DFT results

A P-on-Te substitution (PTe) (site 1 of 2) in Cd₅Se₃Te₂ in Cm (substituted fraction x = 1/6) was studied in r2SCAN+D4, where its substitution energy equals 1.55 eV.
AlAu₂Ti₅ in I4/mmm was studied in r2SCAN, where its lattice constant a equals 4.046 Å and its lattice constant c equals 16.30 Å.
A Mn-on-Ti substitution (MnTi) in Ta₂TiW₅ in I4/mmm (substituted fraction x = 1/4) was studied in PBEsol, where its substitution energy equals 0.23 eV.
Al₂Ga₃InN₆ in Pmm2 was studied in r2SCAN, where its lattice constant a equals 3.199 Å, its lattice constant b equals 9.679 Å and its lattice constant c equals 4.518 Å.
A (0001) film of Pt3Au2 (about 12 Å thick ({111} on the underlying cubic axes)) was studied in PBEsol+SOC, where its density of states within about 0.2 eV of the Fermi level equals 0.877 states/eV per atom.
CsKHf2Te4 in Pm was studied in HISS, where its volume equals 32.5 Å³ per atom.
Within PBEsol, a neutral W-on-Mo antisite (WMo) in a sheet of MoSe₂Te₂W (calculated in a cell of 36 atoms) is found to have an electron affinity of 3.77 eV.
the (110) Cd₂SeTe surface in I4̄2d (4.4 Å thick film) was studied in HSEsol, where its computed band gap equals 2.70 eV.